{"formula": "ZnHoCsSe₃", "sg": "Cmcm", "xc": "r2SCAN+rVV10 shifted to the HSE06 gap", "refractive index in the long-wavelength limit": 2.30, "high-frequency relative permittivity": 5.27, "real part of the complex refractive index at 589 nm": 2.42, "optical birefringence (λ → ∞)": 0.116, "birefringence at 589 nm": 0.147, "constringence": 13}
{"formula": "V₂Rb₂Cs₂O₇", "sg": "C2/m", "xc": "r2SCAN shifted to the HSE06 gap", "refractive index in the long-wavelength limit": 1.77, "high-frequency relative permittivity": 3.14, "real part of the complex refractive index at 589 nm": 1.81, "optical birefringence (λ → ∞)": 0.091, "birefringence at 589 nm": 0.097, "constringence": 32}
{"formula": "Mg₃B₇O₁₃F boracite", "xc": "r2SCAN shifted to the HSE06 gap", "refractive index in the long-wavelength limit": 1.58, "high-frequency relative permittivity": 2.50, "real part of the complex refractive index at 589 nm": 1.59, "optical birefringence (λ → ∞)": 0.020, "birefringence at 589 nm": 0.020, "constringence": 99}
{"formula": "Ba₂IBrF₂", "sg": "P4mm", "xc": "r2SCAN+rVV10 shifted to the HSE06 gap", "refractive index in the long-wavelength limit": 1.83, "high-frequency relative permittivity": 3.36, "real part of the complex refractive index at 589 nm": 1.87, "optical birefringence (λ → ∞)": 0.020, "birefringence at 589 nm": 0.021, "constringence": 36}